DFT results

r2SCAN + spin-orbit coupling + Boltzmann transport with a constant mean free path run on CaPdIn in Pnma, #62, r2SCAN structure, axes b < a < c (remark: not checked against measurements) finished: transverse ordinary magnetoresistance Δρ/ρ0 (three-axis mean, B × mean free path = 100 T·nm) = 4.6 %, transverse ordinary magnetoresistance Δρ/ρ0 (three-axis mean, B × mean free path = 1000 T·nm) = 88 %, longitudinal orbital MR (three-axis average, field × mean free path = 100 T nm) = 1.6 %, longitudinal orbital MR (three-axis average, field × mean free path = 1000 T nm) = 22 %